Simulation summary

[harmonic transition-state theory on r²SCAN+rVV10//rev-vdW-DF2] reaction HCl* → Cl* + H* on Al-terminated γ-TiAl(110) precovered with 11.0 Cl per nm², 1.37 nm² cell (remark: the same calculation in rev-vdW-DF2 missed its lab check on clean surfaces' barriers; the surface itself rearranges; the layer rearranges into a lower form than its reference; the layer has a lower arrangement that the search missed; counts from the reactant's rearranged layer; the top may be too high, as its layer is in a higher form than the reactant's; may include a further rebuilding of the surface; the layer is metastable; the slab's lower magnetic state isn't used): base-10 logarithm of the forward reaction rate constant in s⁻¹ at 200 °C = -11.9, base-10 logarithm of the forward reaction rate constant in s⁻¹ at 300 °C = -7.9, base-10 logarithm of the forward reaction rate constant in s⁻¹ at 400 °C = -5.0
[LAK on r²SCAN geometries] InGaZnO4 with an amorphous structure, Zn atom (neighbours O at 1.99, 2.00 and 2.00 Å; nearest metal Zn at 2.70 Å; 1.91 Å from the defect) with the most spin in its sphere at an O vacancy holding one H (charge 0; as H on metal; the missing O was bonded to 1 Ga and 3 Zn; nearest metals Zn at 1.7 Å, Zn at 1.9 Å, Ga at 2.1 Å, Zn at 2.2 Å and In at 3.4 Å) (remark: a learned potential made the glass; it may ionize in a larger cell; this form is never the stable one in HSE06): integrated s spin density within the atom's PAW sphere = 0.090 electrons, α minus β p-electron population in the atom's PAW sphere = 0.067 electrons, d contribution to the atomic spin moment inside the PAW sphere = -0.010 electrons
[r²SCAN-D4//ωB97X-D3(BJ)] reaction of ScBr3 with PH3 to form Sc(PH2)Br2 and HBr in the gas phase (remark: the same calculation in ωB97M-V missed its lab check on transition metals' reaction enthalpies): enthalpy change of the reaction at 298 K = 156.9 kJ mol⁻¹
[ωB97M-V/SMD//B3LYP-D4] HF2⁻-induced Si–Si bond breaking in SiH(OSiH3)(SiH3)–SiH3 in water (cluster model for native silicon oxide), 3 further explicit waters, etchant at 1 mol/L, associative path (remark: this method missed its lab check; no saddle was found, so a constrained structure stands in for it; in ωB97M-V/SMD it lies below a neighboring minimum, so is no barrier from that side): Gibbs free energy of the first transition state (Si-F bond formation) relative to the separated reactants at 25 °C = 32.0 kJ mol⁻¹
[RPBE//rev-vdW-DF2] reaction CH3OH* + I* → CH3O* + HI* on Mo(321) precovered with 5.4 I per nm², 1.11 nm² cell: activation barrier with respect to the separately adsorbed reactants = 0.54 eV, reverse activation barrier from the separately adsorbed products = 0.69 eV
[CCSD(T)//ωB97X-D3(BJ)] AlF3 + SiCl(CH3)3 → AlClF2 + SiF(CH3)3 (gas-phase ligand exchange) (remark: not checked against measurements): activation enthalpy at 298 K relative to the separated reactants on the singlet surface = -14.4 kJ mol⁻¹
[harmonic transition-state theory on RPBE//rev-vdW-DF2] the reaction Co(CO)3(NO)* → Co(CO)2(NO)* + CO* on Co/Si-terminated CoSi(100) precovered with 3.4 CO per nm², 1.17 nm² cell (remark: no saddle, as the path falls straight to the products; may be too fast, as any rise to the separated fragments isn't counted; further bonds break past the saddle): log10 of the probability of reaction per impinging gas molecule at 300 °C, provided the layer does not block it = -8.4
[rev-vdW-DF2] O absorbed interstitially just beneath the RuAl(110) surface with Al/Ru termination, 1.3 O atoms/nm², most stable site 2.15 to 4.3 Å deep (remark: this method missed its lab check on pure metals): absorption energy E_abs (O from gaseous H2O minus H2, negative values exothermic) = 1.33 eV, energy with respect to surface-adsorbed O = 2.15 eV
[r2SCAN] ordered ZnSe0.25S0.75 (P-43m, no. 215), tungsten interstitial defect, an ordered alloy (remark: the spin is unsure; a lower state may be missing): no. of unpaired electrons for defect charge +3 = 3, no. of unpaired electrons for defect charge +2 = 2, no. of unpaired electrons for defect charge +1 = 1, no. of unpaired electrons for defect charge 0 = 0.0, no. of unpaired electrons for defect charge -1 = 3, local magnetic moment on the W atom in charge state +3, within its PAW sphere = 2.29 μ_B
[r²SCAN on r²SCAN+rVV10 geometries] silicon-rich amorphous SiN:H containing 13 at.% hydrogen (modeled as Si52N56H16), reaction Si-H + HBr → Si-Br + H2 of one molecule with one Si-H bond, at one 1.48 Å bond picked for a low transition state, with the attacked Si bonded to 1 H and 3 N, and the leaving H to 1 Si (remark: barely checked against measurements; the glass is a bond-switching model; probably about 0.2 eV too low, to judge by coupled cluster on molecules): transition state energy ETS (referenced to the free gas and pristine glass) = 0.99 eV, activation energy relative to the molecule's lowest-energy state next to the bond = 1.05 eV
[ωB97M-V/SMD//B3LYP-D4] breaking of the Zr-O bond in a cluster model of ZrO2, Zr(OH)3-OZr(OH)3, on reaction with H2SO4 in the aqueous phase, 3 further explicit waters, etchant at 1 mol/L, its parts already together, a path on which the metal first binds the new group (remark: this method missed its lab check; includes the metal's uptake of water; the metal may hold too few waters; forms with a further bridge, which can be much lower, were left out): Gibbs free energy of the first transition state (Zr-O bond formation) relative to the separated reactants at 25 °C = -107.6 kJ mol⁻¹, relative free energy of the bond-intact second intermediate bearing a new non-aqua ligand on the metal (25 °C, sum of isolated reactants set to zero) = -161.5 kJ mol⁻¹, ΔG of INT3 vs. separated reactants (bond intact, new ligand other than H2O on the metal, 25 °C) = -126.1 kJ mol⁻¹
[LAK on r²SCAN geometries] amorphous InGaZnO_x (In/Ga/Zn molar ratio 3/1/1), In atom (bonded to 6 O at 2.11 to 2.30 Å), defect-free, quenched sample 7 (remark: such values missed their lab check, which had only other elements; a learned potential made the glass): ¹¹⁵In NQCC (C_Q) = 184 MHz